Computed values

DFT-r2SCAN run on InGaZnO4 in a low-density amorphous state at 5.24 g/cm³, O atom (bonded to 2 In and 2 Zn; 3.08 Å from the defect) at an O vacancy (charge 0; the missing O was bonded to 2 In and 1 Ga; nearest metals In at 1.7 Å, In at 1.8 Å, Ga at 2.2 Å, Ga at 2.9 Å and In at 3.4 Å) (remark: not checked against measurements; a learned potential made the glass; with the core hole its sign may differ) finished: initial-state O 1s binding energy relative to the average for oxygen in the defect-free film = 0.33 eV, O 1s binding energy shift without final-state effects, relative to the same atom in the absence of the defect = -0.12 eV